Computed values

Formula & Space group & System & Functional & Remark & Result \\
\hline
NaUO4 & R-3m & - & r2SCAN+SOC & - & density of states within about 0.2 eV of the Fermi energy 0.244 states/eV per atom \\
tetragonal CsRbOsCl$_4$Br$_2$ & I$\bar{4}$m2 & - & DFT-PBEsol & - & v$_t$ (polycrystal) 1.216 km/s; Debye temperature from elastic constants 130.8 K \\
monoclinic AuAl & P2$_1$/m & ε_[001] = +1.5%, uniaxial & DFT-PBEsol & doubtful & E$_{strain}$ 1.724 meV atom⁻¹ \\
trigonal Mg$_4$Hg$_4$S$_7$Se & P3m1 & - & DFT-PBEsol & - & ΔH$_f$ -0.8 eV atom⁻¹ \\
Y₂SiCrO₈ & I-4 & at a pressure of 2 GPa & PET-MAD-S 1.6 (machine-learned potential) & - & V/N 11 Å³/atom \\
W5Ta & P4/mmm & - & DFT-r2SCAN & - & unit-cell edge length a 3.187 Å; lattice parameter c 9.605 Å; D$_{calc}$ 18.73 g cm⁻³; average nearest-neighbor distance ⟨d$_{NN}$⟩ 2.754 Å; d$_{min}$(Ta–first shell) 2.792 Å; longest Ta bond length in the first coordination shell 2.792 Å \\
cubic TiAl$_7$ & Fm$\bar{3}$m & (001)-plane biaxial strain: +2% & OFR2 & - & density of states within about 0.2 eV of the Fermi energy 0.639 states/eV per atom; E$_{strain}$ 5.673 meV atom⁻¹; mean in-plane normal stress in the tension-positive convention 2.867 GPa \\
trigonal ZrTa$_6$Nb$_2$ & P$\bar{3}$m1 & - & SCAN+rVV10 & - & V/N 18 Å³/atom \\